Calculated properties

We ran r2SCAN meta-GGA on Ba1 Ge2 Pd1 Pt1 (space group I4̄m2, no. 119) and found that its electrons per atom (filled shells, Ge 4s) is 1.6, its band centre from the Fermi level (filled shells, Ge 4s) is -8.73 eV, its electrons per atom (filled shells, Ge 4p) is 3.0 and its band centre from the Fermi level (filled shells, Ge 4p) is -3.22 eV. We ran r2SCAN meta-GGA on In4 Pt2 Y5 (space group Pbam, no. 55) and found that its electrons per atom (filled shells, In 5p) is 2.3 and its band centre from the Fermi level (filled shells, In 5p) is -2.22 eV. When La2InGa4Al3 (space group P-4m2) is calculated with r2SCAN meta-GGA, the electrons per atom (filled shells, In 5p) is 1.9, the band centre from the Fermi level (filled shells, In 5p) is -4.20 eV, the electrons per atom (filled shells, Ga 4s) is 1.0, the band centre from the Fermi level (filled shells, Ga 4s) is -7.09 eV, the electrons per atom (filled shells, Ga 4p) is 2.2 and the band centre from the Fermi level (filled shells, Ga 4p) is -3.47 eV. We ran r2SCAN+rVV10 on Co2 Mn1 Te3 (space group P2₁/m, no. 11) and found that its electrons per atom (filled shells, Co 3d) is 7.9, its band centre from the Fermi level (filled shells, Co 3d) is -2.14 eV, its electrons per atom (filled shells, Mn 3d) is 5.6, its band centre from the Fermi level (filled shells, Mn 3d) is -3.09 eV, its electrons per atom (filled shells, Te 5s) is 1.9 and its band centre from the Fermi level (filled shells, Te 5s) is -11.52 eV.